DFT results

## Pb2SeTe, sheet, on the lattice of Sn2SeTe
HSE06 hybrid DFT results
remark: doubtful
CBM depth below vacuum: 3.32 eV

## Ta2VW3 [P4/mmm]
mBEEF results
near-Fermi-level density of states (DOS, window half-width ≈ 0.2 eV): 0.762 states/eV per atom